DFT results

| Formula | Symmetry | Method | Result |
|---|---|---|---|
| strontium manganese oxide Sr₃MnO₅ | I4/mcm | r²SCAN+U | conduction-band effective mass parallel to the ab plane 49 m₀; electron effective mass along c 32 m₀ |
| BaCdS2 | Pnma | r²SCAN+rVV10 | electron mass parallel to the b-axis 0.29 m₀; electron mass parallel to the a-axis 0.33 m₀; electron effective mass along c 0.46 m₀ |
| cesium tin fluoride CsSnF₅ | P4/mmm | DFT (r2SCAN) | conduction-band effective mass parallel to the ab plane 0.85 m₀; electron effective mass along c 0.58 m₀ |
| C₁₂H₈B₂Br₂O₂ | P2₁/c | r²SCAN+rVV10 | electron mass parallel to the b-axis 1.9 m₀; electron mass parallel to the a-axis 4.2 m₀ |
| calcium copper iridium oxide Ca₃CuIrO₆ | C2/c | DFT (r2SCAN) | me* at 44° from c 14 m₀; electron mass parallel to the b-axis 21 m₀; electron effective mass at 44° from the normal to the bc plane 36 m₀ |
| CoLiAsO₄ | P2₁/m | r²SCAN+U | electron m* at 12° relative to [101] 0.40 m₀; effective electron mass m*e (⊥ to that direction) 0.50 m₀ |
| SrTeS₃ | Pna2₁ | r²SCAN+rVV10 | electron mass parallel to the b-axis 0.50 m₀; electron mass parallel to the a-axis 0.50 m₀; electron effective mass along c 2.0 m₀ |
| RaLi₄B₂N₄ | C2/c | DFT (r2SCAN) | electron effective mass at 4° from the normal to the bc plane 0.42 m₀; me* at 4° from c 0.57 m₀; electron mass parallel to the b-axis 0.64 m₀ |
| sodium lutetium sulfide NaLuS₂ | R3̄m | DFT (r2SCAN) | conduction-band effective mass parallel to the ab plane 0.46 m₀; electron effective mass along c 0.75 m₀ |
| K3MoH8 | I-42m | DFT (r2SCAN) | conduction-band effective mass parallel to the ab plane 4.5 m₀; electron effective mass along c 4.1 m₀ |
| NaPb2PuO6 | R3 | DFT (r2SCAN) | conduction-band effective mass parallel to the ab plane 9.3 m₀; electron effective mass along c 18 m₀ |
| thallium uranium neptunium oxide Tl₂U₃NpO₁₂ | R3̄m | DFT (r2SCAN) | conduction-band effective mass parallel to the ab plane 14 m₀; electron effective mass along c 26 m₀ |
| calcium zinc nickel fluoride CaZnNiF₆ | P4₂nm | r²SCAN+U | conduction-band effective mass parallel to the ab plane 50 m₀ |
| aluminum hydride AlH₄ | P3̄1m | r²SCAN+rVV10 | conduction-band effective mass parallel to the ab plane 0.33 m₀ |
| Li2CeNdO2Te2 | P4mm | DFT (r2SCAN) | conduction-band effective mass parallel to the ab plane 6.2 m₀; electron effective mass along c 3.3 m₀ |
| barium terbium sulfide BaTb₂S₄ | Pnma | r²SCAN+rVV10 | electron mass parallel to the b-axis 0.31 m₀; electron effective mass along c 0.62 m₀; electron mass parallel to the a-axis 1.0 m₀ |
| sodium silver hafnium selenide Na₂Ag₂HfSe₄ | C2/m | DFT (r2SCAN) | electron mass parallel to the b-axis 0.22 m₀; me* at 3° from c 1.1 m₀; electron effective mass at 3° from the normal to the bc plane 9.4 m₀ |
| TiPN₃ | P1̄ | DFT (r2SCAN) | electron effective mass at 20° from the b axis 0.45 m₀; electron effective mass me* at 21° from a 0.61 m₀; electron mass 4° off the ab-plane normal 8.2 m₀ |
| zinc ruthenium chloride ZnRuCl₆ | C2/m | r²SCAN+rVV10 | conduction-band effective mass along the [101] axis 2.6 m₀; conduction-band effective mass along the [101̄] axis 6.5 m₀; electron mass parallel to the b-axis 28 m₀ |
| UHBrCl | R3m | r²SCAN+rVV10 | conduction-band effective mass parallel to the ab plane 12 m₀; electron effective mass along c 46 m₀ |
| GaBaSbS₄ | P2₁/m | r²SCAN+rVV10 | electron mass parallel to the b-axis 0.71 m₀; electron m* at 2° relative to [101] 1.0 m₀; electron m* at 9° relative to [101̄] 6.5 m₀ |
| stannite-type InZn₂CuSe₄ | - | DFT (r2SCAN) | conduction-band effective mass parallel to the ab plane 0.095 m₀; electron effective mass along c 0.11 m₀ |
| CuSe₃O₉ | Cc | DFT (r2SCAN) | electron effective mass me* at 8° from a 9.0 m₀; electron mass 8° off the ab-plane normal 9.7 m₀; electron mass parallel to the b-axis 12 m₀ |
| Li3BiZn2O6 | C2/m | DFT (r2SCAN) | electron effective mass at 15° from the normal to the bc plane 0.48 m₀; electron mass parallel to the b-axis 0.49 m₀; me* at 15° from c 0.58 m₀ |